| Formula | Space group | System | Functional | Remark | Ordinary low-field Hall coefficient R_H for B ∥ a at 295 K (negative for electrons) [×10⁻¹⁰ m³/C] | Ordinary Hall coefficient R_0 at 295 K in a weak field parallel to b (negative for electron-like carriers) [×10⁻¹⁰ m³/C] | 295 K low-field ordinary Hall coefficient (B along c, electrons negative, holes positive) [×10⁻¹⁰ m³/C] | low-field ordinary Hall constant at 295 K, averaged over field directions (positive if hole-like) [×10⁻¹⁰ m³/C] |
|---|---|---|---|---|---|---|---|---|
| orthorhombic Mo2BC | Cmcm, no. 63 | geometry optimized at the r²SCAN level, axis convention c < a < b | r2SCAN + Boltzmann transport with a constant relaxation time | this method missed its lab check on Hall coefficients for a constant mean free path; the lattice has imaginary phonons at 295 K in one or more functionals; so anisotropic that a polycrystal's value can lie far from the mean | -1.82 | -1.36 | -2.47 | -1.89 |